When Y₄Ti₃SnO₁₄ in R3̄m, No. 166 is calculated with r²SCAN+U, the theoretical band gap is 3.6 eV.
When the Sc₃Cu₂Ga (112̄0) surface in P3̄m1, No. 164 is calculated with RPBE, the adsorption energy of OH by RPBE is -2.20 eV, the adsorption energy of Cl by RPBE is -2.53 eV and the adsorption energy of Cl less that of OH by RPBE is -0.329 eV.
When Cu₂ZnSiSe₂S₂ in C2, No. 5 is calculated with hybrid DFT (HSE06), the theoretical band gap is 2.1 eV.
When Al₄SiO₈ in C2/m, No. 12 is calculated with DD-RSH-CAM, the theoretical band gap is 8.9 eV. Experiment gives Al4SiO8 (mullite, Pbam) a band gap of 7.7 eV (single crystal, 2:1-mullite).
When interstitial Mg in InAlN₂ in Pna2₁, No. 33 is calculated with a hydrogen-like model (on r²SCAN's band mass) (remark: a hydrogen-like estimate), the defect's donor level, below the conduction-band bottom is 0.03 eV and the defect's deepest level, from the nearer band edge is 0.12 eV.
When Er₃Cu₄Ge₄ in Immm, No. 71 is calculated with DFT (r2SCAN) (remark: 4f moments left out), the net magnetic moment is 0.0 μB/atom.
We ran the study of a defect (r²SCAN, against HSE06's band edges) on an O-site vacancy in erbium orthophosphate in I4₁/amd, No. 141 and found that its mid-gap formation energy of an O vacancy at the oxygen-poor limit is 1.29 eV.
We ran DFT (r2SCAN) on CuAu-ordered GaAlAs₂ in P4̄m2, No. 115 and found that its density is 4.48 g/cm³, its energy above competing phases is 4 meV/atom and its cohesive energy is 3.58 eV/atom.